{"formula": "Ni3 Sr2 Zn2", "sg": "#12", "xc": "r2SCAN", "imaginary part of the dielectric constant due to interband transitions at 0.5 eV": 53, "imaginary part of the dielectric constant due to interband transitions at 0.75 eV": 38, "imaginary part of the dielectric constant due to interband transitions at 1 eV": 35, "imaginary part of the dielectric constant due to interband transitions at 1.25 eV": 28, "imaginary part of the dielectric constant due to interband transitions at 1.5 eV": 22, "imaginary part of the dielectric constant due to interband transitions at 2 eV": 13}
{"formula": "As1 Hg1 P1", "sg": "#160", "xc": "r2SCAN+rVV10", "energy separation ΔE to the next valence band [eV]": 0.98}
{"formula": "Au4 Ga1 Mg3", "sg": "#123", "xc": "r2SCAN", "formation energy [eV atom⁻¹]": -0.49}
{"formula": "Fe1 Mn2 V1", "sg": "#216", "xc": "r2SCAN + SOC", "orbital contribution to the V magnetic moment with spins oriented along the a axis [μB]": -0.023, "orbital contribution to the Fe magnetic moment with spins oriented along the a axis [μB]": 0.043}
{"formula": "Cr2 S2 Se2 Zn1", "sg": "#216", "xc": "r2SCAN", "shear elastic modulus [GPa]": 40.9, "modulus of elasticity [GPa]": 106, "negative ratio of transverse to axial strain": 0.29, "density [g cm⁻³]": 4.82, "bulk modulus of elasticity [GPa]": 85.0, "elastic anisotropy index Aᵁ": 0.18}
{"formula": "Al1 Ca2 Ir2 Mg1", "sg": "#72", "xc": "r2SCAN", "bare Drude plasma energy [eV]": 3.25, "lowest principal unscreened plasma frequency [eV]": 2.43, "position of the lowest plasmon resonance [eV]": 7.98, "plasmonic quality factor −ε1/ε2 at 633 nm": 0.34, "solar absorptivity of the opaque material [%]": 41, "T_lum (film thickness 10 nm) [%]": 27}
{"formula": "F1 O2 W1", "sg": "#7", "xc": "r2SCAN+U", "W–O nearest-neighbor distance [Å]": 1.78, "W–F nearest-neighbor distance [Å]": 2.06}
{"formula": "Au2 Ca1 Mg1", "sg": "#166", "xc": "r2SCAN", "bare Drude plasma energy [eV]": 6.30, "lowest principal unscreened plasma frequency [eV]": 4.82, "position of the lowest plasmon resonance [eV]": 8.43, "plasmonic quality factor −ε1/ε2 at 633 nm": 0.73, "solar absorptivity of the opaque material [%]": 28, "T_lum (film thickness 10 nm) [%]": 35}
{"formula": "Ru3Ir5", "sg": "Cmmm", "xc": "r2SCAN", "bare Drude plasma energy [eV]": 9.48, "lowest principal unscreened plasma frequency [eV]": 9.36, "plasmonic quality factor −ε1/ε2 at 633 nm": 0.56, "solar absorptivity of the opaque material [%]": 21, "T_lum (film thickness 10 nm) [%]": 8, "hyperbolic bandwidth [eV]": 0.00}
{"formula": "Co1 Fe1 O6 Sb1", "sg": "#163", "xc": "r2SCAN+U", "net spin moment [μB per atom]": 0.67}
{"formula": "Ge3 Mg1 Pd4 Y2", "sg": "#115", "xc": "r2SCAN", "volume-normalized absorption cross section of a small nanosphere in water (400–700 nm) [μm²/μm³]": 24, "volume-normalized absorption cross section of a small nanosphere in water (700–1350 nm) [μm²/μm³]": 7.0}
{"formula": "Cm2SeCl4", "sg": "#15", "xc": "HSE06", "calculated band gap Eg [eV]": 4.17}